With PBEsol, we obtain for the scandium indium gallium oxide Sc2InGaO6 in #146 (+1.5% shear strain between [0001] and [11-20]) an electron effective mass of 0.47 m₀.
Calculations on 2H-copper gallium oxide (-1.5% biaxial strain in the (0001) plane, other dimensions held) with WC yield an energy relative to the unstrained structure of 5.068 meV/atom and an average in-plane stress (tensile positive) of -5.250 GPa.